DFT results

* amorphous InGaZnO_x (In/Ga/Zn molar ratio 2/1/3), Zn atom (bonded to 4 O; 2.46 Å from the defect) at an O vacancy holding two H (charge +2; as one H on metal and a hydroxyl; the missing O was bonded to 3 In and 1 Zn; nearest metals In at 2.1 Å, In at 2.1 Å, Zn at 2.5 Å, In at 2.6 Å and Zn at 3.2 Å): LAK on r²SCAN geometries (remark: such values missed their lab check; a learned potential made the glass; the sign means little, as η is near 1) QCC C_Q for Zn-67 19.3 MHz
* ruthenium monosilicide (No. 221), rhodium substituting for ruthenium: optB86b-vdW on r²SCAN geometries (remark: not checked against measurements) dissolution energy of Rh with elemental bulk Rh and Ru as reference states 0.20 eV
* CoO (100) surface, no adsorbates, reaction Co(Me2amd)* + H(Me2amd)(g) → Co(Me2amd)2* + H* (on O) (Me2amd = N,N'-dimethylacetamidinate) at a top Co atom (originally bonded to 5 O), surface unit cell of 1.42 nm²: HSE06-D3(BJ)//r²SCAN+rVV10 (remark: not checked against measurements; a state may be metastable; crowded by its periodic images; includes a rearrangement of the surface) energy of reaction for ligand uptake -1.10 eV
* Ga-Zn-O in the amorphous phase (Ga:Zn at. ratio 2:1), O atom (bonded to 1 Ga and 2 Zn; 3.79 Å from the defect) at an O vacancy (charge +2; the missing O was bonded to 3 Ga; nearest metals Ga at 2.5 Å, Ga at 3.3 Å, Zn at 3.3 Å, Zn at 3.4 Å and Ga at 3.5 Å): r2SCAN (remark: not checked against measurements; a learned potential made the glass; includes a lasting rearrangement of the glass; without the cell's charged background, about 0.2 eV higher per unit of positive charge; with the core hole its sign may differ) initial-state contribution to the O 1s binding energy shift from the average over O atoms in the defect-free film -0.88 eV, initial-state O 1s core-level shift (CLS) from the same atom's binding energy in the pristine structure -0.12 eV
* In-Zn-O in the amorphous phase (In:Zn at. ratio 1:2), O atom (bonded to 2 In and 2 Zn; 3.86 Å from the defect) at an O vacancy (charge 0; the missing O was bonded to 2 In and 2 Zn; nearest metals Zn at 1.7 Å, In at 2.1 Å, In at 2.1 Å, Zn at 2.7 Å and Zn at 3.3 Å): r2SCAN (remark: not checked against measurements; a learned potential made the glass; it may ionize in a larger cell; with the core hole its sign may differ) initial-state contribution to the O 1s binding energy shift from the average over O atoms in the defect-free film 0.58 eV, initial-state O 1s core-level shift (CLS) from the same atom's binding energy in the pristine structure -0.01 eV
* bilayer GaSe-type Ga2SeTe, AbbA BccB stacking, top layer flipped relative to the bottom one so that Te faces Te, top layer Te-Ga-Ga-Se from the bottom, stacking listed bottom to top, anions in uppercase: rev-vdW-DF2 with spin-orbit coupling (remark: not checked against measurements) vacuum-aligned VBM at Γ (upper-side vacuum) -5.335 eV, layer-projected weight of the valence band maximum (VBM) on layer 1 from the bottom 38 %, layer-projected weight of the valence band maximum (VBM) on layer 2 from the bottom 62 %, conduction band edge at Γ with respect to the vacuum level above the slab -4.638 eV, contribution of layer 1 from the bottom to the conduction band minimum 52 %, contribution of layer 2 from the bottom to the conduction band minimum 48 %
* N2 adsorbed on CO-precovered Rh(111) with 9.9 CO per nm², 1.01 nm² surface supercell: rev-vdW-DF2 (remark: this method missed its lab check on clean surfaces) adsorption energy ΔE_ads (exothermic negative) -0.40 eV, shift in adsorption energy vs. the clean surface (positive if weaker) 0.24 eV
* bare (111)-oriented Cu2O substrate, etch step *Cu + *OH + HBr(g) → *Cu-Br + H2O(g) (HBr turning OH into H2O; once the site has reacted with 1 HBr), 1.24 nm² supercell: RPBE//r²SCAN+rVV10 (remark: not checked against measurements; a barrierless path may exist; a higher saddle may lie on the way; the saddle covers only a later part of the step; the surface is metastable, as it has a lower form) activation energy E_a with respect to the adsorbed reactant state 0.17 eV, TS energy relative to isolated reactants -0.09 eV, effective barrier (largest energy rise from an earlier to a later state along the pathway, including desorption) 0.17 eV
* Ni2Al3 (P-3m1), free-standing 0.85 nm diameter [2-1-10] nanowire, 17 atoms per repeat, as Al10Ni7, 300 K, current along the wire: PBEsol on rescaled r²SCAN geometries (remark: not checked against measurements) ballistic-limit conductance (chemical potential shift Δμ = -0.2 eV) 3.57 G₀, ballistic-limit conductance (chemical potential shift Δμ = -0.1 eV) 3.37 G₀, ballistic-limit conductance (chemical potential shift Δμ = +0.1 eV) 4.69 G₀, ballistic-limit conductance (chemical potential shift Δμ = +0.2 eV) 5.07 G₀
* gold (No. 225), beryllium substitutional: optB86b-vdW on r²SCAN geometries (remark: not checked against measurements) solution energy of Be relative to bulk Be 0.37 eV
* amorphous InGaZnO4 with a surface OH density of 6.9 nm⁻², band of the antisymmetric C-H stretch of CH3 bonded to Si (the higher in wavenumber of 2 such; 3 modes per cell) at the reacting site after the step O-H* + O-SiMe2(NMe2)* → (O)2SiMe2* + HNMe2 (earlier: SiMe2(NMe2)2 binds at O-H and loses NMe2 as HNMe2), 1.2 nm² supercell: PBEsol (remark: not checked against measurements; one small patch, and a learned potential made the glass; the product may have lower forms) per-cell infrared absorption intensity for light polarized normal to the surface 0.9 km/mol
* amorphous phase of Zn2SiO4, reaction Si-O + H2 → Si-H + H-O of one molecule with one Si-O bond, at one 1.6 Å bond picked for a low transition state, with the attacked Si bonded to 4 O, and the leaving O to 1 Si and 1 Zn at an angle of 109° to the bond, before the molecule comes: r²SCAN+rVV10 (remark: a learned potential made the glass) Bader charge on the attacked Si atom 3.22 e, partial charge (Bader) on the leaving O -1.50 e
* ruthenium (No. 194), freestanding 0.68 nm (11-20) film, 5-atomic-layer slab, ordered O adsorption on the top side at a coverage of 5 × 10¹⁴ atoms/cm², conduction along [1-100] at 300 K: PBEsol on rescaled r²SCAN geometries (remark: not checked against measurements; functionals differ widely on its moments) ballistic electrical conductance per unit transverse length 5.26 G₀/nm, conductance per unit cross-section in the ballistic limit 0.606 ×10¹⁵ S/m², per-area ballistic conductance ratio (G/A)/(G/A)_bulk 0.427, (σ/τ)/(σ/τ)_bulk at equal constant τ 0.106, ballistic conductance relative to the clean film along the same crystal direction 0.737
* reaction Ir(C2H4)2(acac)* → Ir(C2H4)(acac)* + C2H4* on Ir(211) precovered with 5.5 H per nm², 1.82 nm² cell, acac: acetylacetonate: harmonic transition-state theory on RPBE//rev-vdW-DF2 (remark: DFT didn't follow the whole path; may be too fast, as any rise to the separated fragments isn't counted; the reactant is unbound in this method, so this means little) log10 k_fwd (s⁻¹) at 200 °C 10.3, log10 k_fwd (s⁻¹) at 300 °C 10.7, log10 k_fwd (s⁻¹) at 400 °C 11.0
* monoclinic HfO2(-111) bearing 2.3 terminal OH and 2.3 bridging OH per nm² (hydroxylated), reaction O-H* + ZnMe2 → O-ZnMe* + CH4 (first ligand exchange), 1.31 nm² surface cell: r²SCAN+rVV10 (remark: the reference surface relaxed to a lower form) vacuum-referenced highest occupied level of the unreacted slab -6.83 eV, vacuum-referenced LUMO level of the slab prior to the reaction -2.02 eV, transition-state shift in the cell's outward dipole with respect to the surface before the reaction step 0.13 e Å
* bare Si(100), with buckled dimers (p(2×2)), reaction Zr(NEtMe)4 → Zr(NEtMe)3* + NEtMe* (dissociative adsorption), 1.18 nm² cell: rev-vdW-DF2//r²SCAN+rVV10 (remark: r2SCAN+rVV10 missed its lab check on barriers; a higher saddle may lie on the way; crowded by its periodic images; the saddle covers only a later part of the step) reaction barrier with respect to the adsorbed initial state 1.27 eV, TS energy relative to isolated reactants -2.67 eV